Simulation summary

| Crystal | System | Functional | Remark | Infrared intensity I_⊥ (per cell, field perpendicular to the surface plane) [km/mol] |
|---|---|---|---|---|
| (101) surface of α-cristobalite SiO₂ with 4.9 Q³ silanols/nm² | band of the bend of OH bonded to Si (mixed with the motion of the slab's own bonds; Si-O stretch of OH bonded to Si; the lower in wavenumber of 2 such; 2 modes per cell) at the reacting site after the step O-HfCl3* + HCOOH → O-HfCl2(O2CH)* + HCl (earlier: HfCl4 binds at O-H and loses Cl as HCl), cell area 1.6 nm² | r²SCAN+rVV10 | not checked against measurements; the product may have lower forms; less sure, as it couples to atoms that were held | 130 |
| (0001) surface of β-Si₃N₄ bearing 6.0 NH₂ and 6.0 NH per square nanometer | band of the bend of SiH bonded to two Cl and N (mixed with the symmetric Si-N stretch of NH bonded to two Si; skeletal bend at SiH bonded to two Cl and N; the lower in wavenumber of 2 such; one mode per cell) at the reacting site after the step N-H* + SiHCl3 → N-SiHCl2* + HCl, cell area 1.5 nm² | r²SCAN+rVV10 | not checked against measurements; the product may have lower forms | 20 |
| clean Si(001)-2×1 | band of the Si-Cl stretch of Cl bonded to Si (one mode per cell) at the reacting site after the step SiH3Cl(g) → SiH2Cl* + H* (at neighbouring atoms of two dimers in one row (bare Si and bare Ge)), 2.4 nm² cell | PBEsol | not checked against measurements; the product may have lower forms | 14 |